Calculated properties

## gaseous AlH3, name: aluminium trihydride
G0W0@ωB97X-D3(BJ)//ωB97X-D3(BJ) results
remark: not checked against measurements
vertical ionization energy from occupied level 2 (counted from the HOMO, degenerate levels as one): 15.0 eV

## hexagonal titanium [#194], substitutional Zn on the Ti site at the maximum of the generalized stacking fault energy (GSFE) curve for 1/3[-12-10] slip on the (10-10) plane
r2SCAN meta-GGA results
remark: not checked against measurements; this method probably overstates the magnetism
E_seg at the site nearest the fault plane, negative for binding: 0.173 eV
segregation energy at the lowest-energy site near the fault (negative = bound): -0.197 eV

## reaction HfCp2(NH)Cl* + H* → HfCp2(NH)* + HCl* on Hf/N-terminated HfN(100)
r2SCAN+rVV10//rev-vdW-DF2 results
remark: the same calculation in rev-vdW-DF2 missed its lab check; the barrier may be far too high, as the path may not begin at the reactant's lowest pose; the path's real top is probably higher; probably too high; only an estimate, as no saddle converged; a reactant or product has no intact minimum
energy barrier measured from the isolated adsorbed reactants: 3.92 eV

## amorphous-phase Zn2SiO4, reaction Zn-O + NH3 → Zn-NH2 + H-O of one molecule with one Zn-O bond, at one 1.94 Å bond picked as typical, with the attacked Zn bonded to 4 O, and the leaving O to 1 Si and 2 Zn at angles of 106° and 113° to the bond
PBE0-D3(BJ) on r2SCAN+rVV10 geometries results
remark: a learned potential made the glass
calculated HOMO–LUMO gap at Γ of the initial molecule-free cell: 4.85 eV
calculated cell bandgap at the Γ point with the molecule adjacent, prior to reaction: 4.82 eV

## monoclinic ZrO2 [P21/c], Cl on O's site, on the O site with 3 Zr neighbours at a mean 2.09 Å, net spin 0 μB at charge +3 and 1 μB at charge +2, in a metastable form at charge +2
r2SCAN meta-GGA results
remark: it has rearranged away from the named sites; the same atoms are lower as another defect; one charge is never the lowest (negative U); one charge would lose its carrier to a band; such values missed their lab check
energy released on relaxing charge state +2 from the equilibrium geometry of charge state +3 to its own: 3.23 eV

## beta-gallium oxide, tin–calcium defect pair (Sn_Ga–Ca_Ga), in its lowest form at each charge
HSEsol results
remark: the supercell may bias an open shell's anisotropy; not checked against measurements
change in formation energy per unit tensile biaxial strain in the (001) plane for charge state +1 with the Fermi level at the valence band maximum: -282 meV/%
strain derivative of the defect formation energy under uniaxial tension along [100], charge state +1, Fermi level at the VBM: -40 meV/%

## a-In–Ga–Zn–O with cation ratio In:Ga:Zn = 2:3:1, In atom (with a share of the trapped electrons; neighbours O at 2.12, 2.22, 2.30 and 2.40 Å; nearest metal Ga at 2.75 Å; 1.8 Å from the defect) at an O vacancy (charge 0; the missing O was bonded to 1 In, 1 Ga and 1 Zn; nearest metals In at 1.8 Å, Ga at 2.0 Å, Zn at 2.2 Å, In at 3.3 Å and In at 3.5 Å)
HSE06 on r2SCAN geometries results
remark: such values missed their lab check, which had only other elements; a learned potential made the glass; includes a lasting rearrangement of the glass
¹¹⁵In NMR quadrupolar coupling parameter C_Q: -365 MHz
quadrupole asymmetry parameter η: 0.34

## reaction Si2Cl6* → 2 SiCl3* on Si-terminated CoSi2(111) precovered with 1.3 iPr-amd per nm², 1.49 nm² cell, iPr-amd: N,N'-diisopropylacetamidinate
harmonic transition-state theory on rev-vdW-DF2 results
remark: this method missed its lab check on clean surfaces' barriers; only an estimate, as no saddle converged; may be too fast, as any rise to the separated fragments isn't counted
200 °C forward rate constant, log10(k/s⁻¹): -7.6
300 °C forward rate constant, log10(k/s⁻¹): -4.0
400 °C forward rate constant, log10(k/s⁻¹): -1.4
common logarithm of the reaction probability per surface collision from the gas phase at 300 °C, layer blocking not included: -16.8